Computed values

1. LiFeMoO4Cl (space group P2_1/m, monoclinic): r2SCAN+U maximum atomic magnetic moment μ_max 3.39 μ_B, magnetization 0.00 T, energy of the lowest non-ferromagnetic order relative to the ferromagnetic state -21 meV per magnetic atom